compound, symmetry, method, formation energy per atom [eV atom⁻¹], experiment
TiVMoMn, "F-43m, No. 216", DFT (PBE), -0.12, -
Gd2Co7-type La2Ni7, -, DFT (r2SCAN), -0.26, "La2Ni7 (P63/mmc): formation enthalpy -216 kJ/mol, or -0.249 eV/atom"
BiBeCl5, P-1, r²SCAN+rVV10, -1.43, -
RbCaAs, "P4/nmm, No. 129", DFT (PBE), -0.85, -